Computed values

| formula | symmetry | case | method | remark | result |
|---|---|---|---|---|---|
| xenotime YPO4 | I41/amd | - | DFT (PBEsol) | - | max. Γ phonon freq. (computed cell) 1031 cm⁻¹ |
| ordered Mg0.25Zn0.75O | Pm-3m | - | DFT (PBE) | - | max. Γ phonon freq. (computed cell) 457.4 cm⁻¹; mixing enthalpy with respect to Fm-3m MgO and Fm-3m ZnO -4.133 meV per atom |
| ordered Hf0.5Zr0.25Ti0.25O2 | P-42m | - | DFT (PBE) | - | max. Γ phonon freq. (computed cell) 716.8 cm⁻¹ |
| AlSe | C2/m | - | PET-OMat-S+D3(BJ) (machine-learned potential) | - | max. Γ phonon freq. (computed cell) 458.7 cm⁻¹ |
| BAlN2 | Pmn21 | - | DFT (PBEsol) | - | max. Γ phonon freq. (computed cell) 993.3 cm⁻¹ |
| Ba2SO | P4/mmm | - | DFT (PBEsol) | - | max. Γ phonon freq. (computed cell) 223.9 cm⁻¹ |
| Si3Ge | P-4m2 | - | PET-OMat-S (machine-learned potential) | - | max. Γ phonon freq. (computed cell) 480.5 cm⁻¹; ΔH_mix from the Fd-3m end members Si and Ge 15.12 meV per atom |
| K3SbS4 | I-43m | - | DFT (r2SCAN) | - | max. Γ phonon freq. (computed cell) 357.5 cm⁻¹ |
| ordered In0.75Ga0.25N | P-43m | - | DFT (PBE) | - | max. Γ phonon freq. (computed cell) 573.5 cm⁻¹; mixing enthalpy with respect to F-43m GaN and F-43m InN 29.93 meV per atom |
| ordered Al0.5Ga0.5P | P-4m2 | - | CHGNet 0.3.0 (machine-learned potential) | - | max. Γ phonon freq. (computed cell) 293.2 cm⁻¹; mixing enthalpy with respect to F-43m GaP and F-43m AlP -4.901 meV per atom |
| ordered Ba0.5Sr0.5Hf0.75Zr0.25O3 | P4mm | - | MACE-MPA-0+D3(BJ) (machine-learned potential) | - | max. Γ phonon freq. (computed cell) 817.9 cm⁻¹ |
| Na4TeSeO6 | P3 | - | MACE-MPA-0+D3(BJ) (machine-learned potential) | - | max. Γ phonon freq. (computed cell) 766.5 cm⁻¹ |
| Mg2ZnAs2P4 | P-42m | - | PET-MAD-S 1.6 (machine-learned potential) | - | max. Γ phonon freq. (computed cell) 349.5 cm⁻¹ |
| SnPbTe2 | P4/mmm | - | MACE-MPA-0 (machine-learned potential) | - | max. Γ phonon freq. (computed cell) 76.67 cm⁻¹ |
| ordered TaWMoAs2.5P0.5 | Cm | - | SevenNet-l3i5 (machine-learned potential) | - | max. Γ phonon freq. (computed cell) 317.6 cm⁻¹; mixing enthalpy with respect to Amm2 TaWMoP3 and Amm2 TaWMoAs3 15.74 meV per atom |
| ordered Hf0.5Ti0.5O2 | Pmc21 | - | DFT (PBEsol) | - | max. Γ phonon freq. (computed cell) 979.7 cm⁻¹ |
| YSc4Al3N8 | Pm | - | SevenNet-l3i5 (machine-learned potential) | - | max. Γ phonon freq. (computed cell) 721.9 cm⁻¹ |
| MoSeTe | - | sheet | Stillinger-Weber (force field) | - | max. Γ phonon freq. (computed cell) 378.9 cm⁻¹ |
| Ta2WVO8 | P2/m | - | SevenNet-l3i5 (machine-learned potential) | doubtful: it relaxed to a cell whose proportions differ from the given one's by over 8% | max. Γ phonon freq. (computed cell) 740.5 cm⁻¹ |
| ordered Na0.5Li0.5Se0.5S0.5 | P3m1 | - | PET-OMat-S (machine-learned potential) | - | max. Γ phonon freq. (computed cell) 351.6 cm⁻¹ |
| ordered Zn0.5Cd0.5As2 | F222 | - | PET-OMat-S (machine-learned potential) | - | max. Γ phonon freq. (computed cell) 248.3 cm⁻¹; mixing enthalpy with respect to I4122 CdAs2 and I4122 ZnAs2 -1.462 meV per atom |
| AlAs | - | - | DFT (PBE) | - | max. Γ phonon freq. (computed cell) 376.4 cm⁻¹ |
| ordered Sr0.5Ca0.5SnO3 | I-42m | - | DFT (PBE) | - | max. Γ phonon freq. (computed cell) 714.7 cm⁻¹ |
| SrGaGeH | P3m1 | - | SevenNet-0+D3(BJ) (machine-learned potential) | - | max. Γ phonon freq. (computed cell) 790.7 cm⁻¹ |